First-principles data

[HSE06 hybrid DFT] monoclinic HfO2 [P21/c], Y on Hf's site next to Zr on Hf's site, charge 0, spin 1/2, about C1 symmetry, nucleus: Y with 7 O at 2.16 to 2.37 Å, part of the defect, 2.37 Å from the atom with the most spin: ∫(ρ↑ − ρ↓) dV over the atom's Voronoi cell = -0.004 electrons, Ns↑ − Ns↓ in the atom's PAW sphere = -0.001 electrons, p-orbital spin population in the atom's PAW sphere = -0.003 electrons, Nd↑ − Nd↓ in the atom's PAW sphere = -0.006 electrons
[DD-PBE0 on HSE06 geometries] 4H-carborundum [P6_3mc, No. 186], chlorine-for-carbon substitution paired with a phosphorus-for-silicon substitution, 4H polytype, charge +1, spin 1/2, on the hexagonal site of C and the hexagonal site of Si, about Cs symmetry, nucleus: P with 3 C at 1.81 Å and 3 Si at 2.47 Å, part of the defect, 4.25 Å from the atom with the most spin: ∫(ρ↑ − ρ↓) dV over the atom's Voronoi cell = 0.000 electrons